Computed values

Crystal & Space group & System & Functional & Remark & Result \\
\hline
reaction MoCl$_5$* + Al* → MoCl$_4$* + AlCl* on the Mo(321) surface & - & - & harmonic transition-state theory on RPBE//rev-vdW-DF2 & the barrier may be far too high, as the path may not begin at the reactant's lowest pose & log10 of the forward rate constant in s⁻¹ (200 °C, per site at unit coverages) 5.9; log10 of the forward rate constant in s⁻¹ (300 °C, per site at unit coverages) 7.1; log10 of the forward rate constant in s⁻¹ (400 °C, per site at unit coverages) 8.0; log10 of the backward rate constant in s⁻¹ (300 °C, per site at unit coverages) -0.5 \\
amorphous 1:3:6 indium-gallium-zinc oxide & - & In atom (bonded to 4 O; to 5 O without the defect; 2.66 Å from the defect) at an O vacancy holding one H (charge +1; as H on metal; the missing O was bonded to 1 In, 1 Ga and 1 Zn; nearest metals Ga at 2.0 Å, Zn at 2.3 Å, In at 2.7 Å, Zn at 3.3 Å and Zn at 3.5 Å) & HSE06 on r²SCAN geometries & such values missed their lab check, which had only other elements; a learned potential made the glass; includes a lasting rearrangement of the glass & quadrupole coupling C_Q of ¹¹⁵In 630 MHz \\
a free-standing (100) film of 8 cation layers cut from non-polar orthorhombic (Pbcn) ZrO2 & - & indexed on a 5.0 × 5.6 × 5.2 Å cell, bare & r²SCAN+rVV10 & not checked against measurements; the Pbcn crystal isn't quite a minimum; it may have no barrier to the lower form; only metastable & mean bond length in cation layer 1 (counted from the surface, mean of both faces) 2.070 Å; mean bond length in cation layer 2 (counted from the surface, mean of both faces) 2.158 Å; mean bond length in cation layer 3 (counted from the surface, mean of both faces) 2.122 Å; mean bond length in cation layer 4 (counted from the surface, mean of both faces) 2.124 Å \\
free-standing (112) slab of tetragonal (P42/nmc) Hf$_{0.5}$Zr$_{0.5}$O$_2$ with 8 cation layers & - & alternating Hf/Zr planes, NH replacing O at a coverage of 3 per 37 Å² per side, indexed to a 3.6 × 3.6 × 5.2 Å cell & r²SCAN+rVV10 & not checked against measurements & surface stress along the cell's 5.06 Å edge (positive if tensile) -3.39 N/m; surface stress perpendicular to the cell's 5.06 Å edge (positive if tensile) 7.65 N/m; magnitude of the shear surface stress along the cell's 5.06 Å edge 0.03 N/m \\
otherwise H-passivated Ge(110) surface & - & reaction SiHCl3(g) → SiCl3* + H* (dissociative adsorption) at two bonded surface atoms (bare Ge and bare Ge), in-plane supercell area 1.36 nm² & HSE06-D3(BJ)//r²SCAN+rVV10 with a ωB97M-V cluster correction & r2SCAN+rVV10 missed its lab check on barriers & activation barrier (from the adsorbed state) 1.04 eV; transition-state energy (relative to the separated reactants) 0.54 eV; reverse barrier 2.26 eV; overall barrier (largest rise from any state to a later one) 1.04 eV \\
the (11-25)[1-100] symmetric tilt grain boundary in hcp Re & - & - & RPBE & not checked against measurements & work of separation 4.65 J/m² \\
V & Im-3m & N trapped at a vacancy, vacancies in equilibrium, under 1 bar each of NH3 and H2, if no compound forms & r2SCAN & not checked against measurements; run without spin, though r2SCAN would give the crystal moments; a site further from the vacancy may bind it more; beyond the dilute limit, so only a formal value & log10 of the solubility in N atoms per host atom (100 °C) 0.0; log10 of the solubility in N atoms per host atom (400 °C) 0.9; log10 of the solubility in N atoms per host atom (800 °C) 1.5 \\
Cu$_3$Al & Pmmn & antisite mixing between the sublattices, long-range order parameter S = 0.00, with 1 fully ordered and 0 fully disordered & r²SCAN on PBEsol geometries & - & density of states at the Fermi level 0.29 states/(eV atom); energy above the perfect crystal 0.066 eV/atom \\
amorphous 1:2:1 indium-gallium-zinc oxide & - & O atom (neighbours Zn at 1.91 Å (which has 4 O), Ga at 1.94 Å (4 O), Zn at 2.14 Å (5 O), In at 2.15 Å (6 O); 3.27 Å from the defect) at an O vacancy holding two H (charge +1; as H2; the missing O was bonded to 1 In, 1 Ga and 1 Zn; nearest metals Ga at 2.0 Å, Zn at 2.0 Å, In at 2.9 Å, Ga at 3.1 Å and Ga at 3.2 Å) & HSE06 on r²SCAN geometries & a learned potential made the glass; this form is never the stable one in HSE06 & net s spin on the atom (in its PAW sphere) 0.003 electrons; net p spin on the atom (in its PAW sphere) 0.037 electrons \\
amorphous Si$_3$N$_4$ with surface densities of 4.3 NH$_2$ and 4.3 NH per nm² & - & tricarbonyl(trimethylenemethane)ruthenium adsorbed on a full inhibitor layer of trichloro(propyl)silane (bound by Si(nPr)Cl3 + H* → SiC3H7Cl2* + HCl; 2.6 per nm²), 1.16 nm² periodic slab, gas held at 10 Pa & transition-state theory on rev-vdW-DF2//r²SCAN+rVV10 & not checked against measurements; one patch of a glass that a learned potential made; the slab has a lower form; with estimated vibrations & log10 of the equilibrium fractional coverage by the intact molecule, ignoring reactions (250 °C) -9.1 \\
clean Cu(111) & - & tricarbonyl(trimethylenemethane)ruthenium adsorbed on a full inhibitor layer of trichloro(propyl)silane (bound by Si(nPr)Cl3 → SiC3H7Cl2* + Cl*; 2.0 per nm²), in-plane cell area 1.48 nm² & rev-vdW-DF2//r²SCAN+rVV10 & not checked against measurements & molecular adsorption energy (negative if bound) -0.47 eV \\
gas-phase reaction [Ca(OH)2]2 → 2 Ca(OH)2 & - & - & PBE0-D3(BJ) & not checked against measurements & dissociation enthalpy at 298 K 252.4 kJ/mol; reaction entropy at 298 K and 1 bar 154 J/(mol K) \\
tetragonal KNbO$_3$(001) thin film (space group P4mm) with aluminum (001) top and bottom electrodes shorted together & - & 16 cation planes thick, ending in NbO2 below and KO above, fcc Al strained to fit the film, abrupt single-domain model, polarized away from the top interface & LDA on r²SCAN+rVV10 geometries & the same calculation in HSE06 missed its lab check; an electrode reconstructed; sensitive to the k-mesh; carriers spilled into the film in r2SCAN+rVV10, so barriers and fields reflect a pinned band edge, not the interface & electron barrier (interface that the polarization points away from) -0.13 eV; electron barrier (interface that the polarization points toward) -0.44 eV; hole barrier (interface that the polarization points away from) 1.65 eV; hole barrier (interface that the polarization points toward) 1.96 eV \\
clean NiSi(010) surface (indexed in Pnma with b as the shortest axis) & - & surface Si atom (bonded to 4 Ni and Si, and to C of the adsorbate; 0.1 Å above the adsorbate-free surface's top heavy atom) beside intact adsorbed hexafluoroacetylacetone (enol), adsorption density 0.89 nm⁻² & r²SCAN ΔSCF on r²SCAN+rVV10 geometries & its lab check passed, but had no case like this; the thin slab distorts; the surface is metastable, as it has a lower form & core-level Si 2p3/2 binding energy (from the Fermi level, calibrated to one measured line) 99.52 eV; core-level Si 2p3/2 binding-energy shift (relative to the substrate's own line) -0.05 eV; initial-state part of the Si 2p3/2 shift (relative to the substrate's own line) -0.08 eV; final-state (screening) part of the Si 2p3/2 shift (relative to the substrate's own line) 0.03 eV \\
bimolecular gas-phase abstraction step Cl + SiH$_3$N(CH$_3$)$_2$ → SiH$_3$N(CH$_2$)(CH$_3$) + HCl & - & - & ωB97M-V//ωB97X-D3(BJ) & - & reaction enthalpy at 298 K -49.9 kJ/mol; Gibbs energy of reaction at 100 °C and 1 bar -62.5 kJ/mol; Gibbs energy of reaction at 200 °C and 1 bar -66.1 kJ/mol; Gibbs energy of reaction at 300 °C and 1 bar -69.9 kJ/mol; Gibbs energy of reaction at 400 °C and 1 bar -73.7 kJ/mol \\
bare NiAl(110) & - & C atom (bonded to 2 C and N) of intact adsorbed aniline, coverage 1.08 per nm² & r²SCAN ΔSCF on r²SCAN+rVV10 geometries & its lab check passed, but had no case like this & core-level C 1s binding energy (from the Fermi level, calibrated to one measured line) 285.87 eV \\